First-principles data

Formula	Symmetry	Functional	Formation energy [eV per atom]
orthorhombic perovskite LuCoO3	-	DFT (PBEsol)	-2.35
GdYb2SnN	#123	r2SCAN meta-GGA	-1.22